alpha-BeO, N substituting for O (N_O)
functional: DFT-HSE06
zero-phonon line for electron capture in charge state 0: 6.87 eV
relaxation energy for electron capture in charge state 0: 1.71 eV
average phonon energy for electron capture in charge state 0: 107 meV
HR factor S, lower limit (e⁻ capture, charge state 0): 15.9
classical barrier for nonradiative electron capture in the 0 charge state: 3.90 eV
emission peak energy for radiative electron capture in charge state 0: 5.16 eV

monoclinic Ag2Ga2Te3Se (C2), Ga-on-Ag antisite (Ga_Ag)
functional: r²SCAN+rVV10 with HSE06 band edges
remark: further charges may be stable
ZPL position for hole capture by a center of charge +1: 0.70 eV
relaxation energy for hole capture in charge state +1: 0.37 eV
average phonon energy for hole capture in charge state +1: 15 meV
lower-bound estimate of the Huang–Rhys parameter S for hole trapping in charge state +1: 24.5
classical hole capture barrier (q = +1): 0.08 eV
emission peak energy for radiative hole capture in charge state +1: 0.33 eV

monoclinic CdZn2Te3 (Cc), Te interstitial (Te_i)
functional: r²SCAN+rVV10 with HSE06 band edges
zero-phonon line for electron capture in charge state +1: 1.65 eV
relaxation energy for electron capture in charge state +1: 0.20 eV
average phonon energy for electron capture in charge state +1: 18 meV
HR factor S, lower limit (e⁻ capture, charge state +1): 11.1
classical barrier for nonradiative electron capture in the +1 charge state: 2.70 eV
emission peak energy for radiative electron capture in charge state +1: 1.45 eV

cubic Na3AsS3 (P213), Ge substituting for As (Ge_As)
functional: r²SCAN with HSE06 band edges
zero-phonon line for electron capture in charge state 0: 1.85 eV
relaxation energy for electron capture in charge state 0: 0.92 eV
average phonon energy for electron capture in charge state 0: 33 meV
HR factor S, lower limit (e⁻ capture, charge state 0): 27.9
classical barrier for nonradiative electron capture in the 0 charge state: 0.24 eV
emission peak energy for radiative electron capture in charge state 0: 0.94 eV